CaZnSi2N4 (I-4)
functional: PBEsol+U
CBM effective mass: 0.35 m_e

Al2TeSe4 (No. 87), under uniaxial strain of -3% in the [110] direction, other dimensions fixed
functional: SOGGA
minimum optical phonon frequency ω_min at the Γ point (imaginary modes negative): 93.71 1/cm
mean electronic dielectric constant ε∞: 10.87
n∞ (orientational average): 3.297

BaSr3Ni4Si4 (No. 107), ε_biax = +2.25% in the (100) plane
functional: DFT (PBEsol)
cell volume per atom: 24 Å³/atom

NbNi2Si2 (No. 139)
functional: PET-OMat-S (machine-learned potential)
C44: 89.92 GPa
Hill-averaged Poisson ratio: 0.322
aggregate compressional wave velocity VP: 6.547 km/s
transverse acoustic velocity vT in polycrystalline form: 3.355 km/s
elastic Debye temperature θD: 476.0 K